First-principles data

CoNi3Si8 [Pmmm], neutral cobalt-on-silicon antisite defect (Co_Si) (next to 4 Ni), supercell of 24 atoms by DFT (LDA) => density of states within about 0.4 eV of the Fermi level 0.389 states/eV per atom
ordered Ge0.5Si0.5O2 [I41md], (110) slab, 8.6 Å thick film by DFT-PBEsol => ionization potential 8.43 eV
hcp iron, (0001) slab, 9.6 Å thick film by DFT (r2SCAN) (remark: doubtful: it includes the strain energy of another functional's geometry) => surface energy 3.19 J/m2 [experimental value: Fe (Im-3m): mean surface energy 1.95 J/m² (in ultra high vacuum or helium)]
2H-lead(II) iodide, 2D sheet, 1 monolayer by DFT (LDA) => hole mass (harmonic mean over directions) 1.041 m_e
Y2Sc3N5 [C2/m] by MACE-MPA-0 (machine-learned potential) => volume 12.9 Å³/atom
Ge2Si [P3m1], neutral Si-on-Ge antisite (site 3 of 8), 36-atom cell by DFT-PBE => mean outward shift of the defect site's first shell of neighbours -0.044 Å, largest shift of a host atom 0.048 Å
Zr3CN2 [P-3m1], (10-10) slab, 8.5 Å thick film by DFT-PBEsol => density of states within about 0.2 eV of the Fermi level 0.334 states/eV per atom
Lu2Pd2In [P4/mbm], (100) slab, 11.3 Å thick film by DFT-PBEsol => mean distance to the nearest neighbour 2.795 Å, distance between the film's outermost nuclei 9.850 Å, shortest distance between two atoms 2.728 Å